PBE run on Zr3Cr2Ga6 (space group Pmmn) finished: cell volume per atom = 17 Å^3/atom
SevenNet-l3i5 (machine-learned potential) run on BaSrZrTiO6 (space group Pmm2) finished: minimum optical phonon frequency ω_min at the Γ point (imaginary modes negative) = 67.45 cm-1
LDA run on GaBAsP (space group R3m), +1.5% uniaxial strain along [1-100], other dimensions held finished: minimum optical phonon frequency ω_min at the Γ point (imaginary modes negative) = 100.5 cm-1
r2SCAN run on ordered CuIn₀.₅Al₀.₅O₂ (space group P3̄m1), +1.2% uniaxial deformation along [11̄00] finished: cell volume per atom = 12 Å^3/atom
PET-MAD-S 1.6 (machine-learned potential) run on Al2CS (space group R3m) finished: single-crystal elastic constant C44 = 50.68 GPa
PBE run on NiCoTi₄ (space group F4̄3m) finished: magnetic moment = 0.0 μB/atom
PET-MAD-S 1.6 (machine-learned potential) run on Sc₂YN₃ (space group P3̄m1) (remark: without LO-TO splitting) finished: maximum zone-center phonon frequency (no LO-TO splitting) = 636 cm-1
r2SCAN run on Ru₃LuC (space group Pm3̄m), +1.2% (110) biaxial strain finished: mass per unit volume = 11.58 g/cm3, average nearest-neighbour interatomic distance = 2.226 Å, shortest bond length from Lu to its first coordination sphere = 2.880 Å, d_max from Lu to its first coordination shell = 2.938 Å, relative change in the (110) interplanar spacing = -0.807 %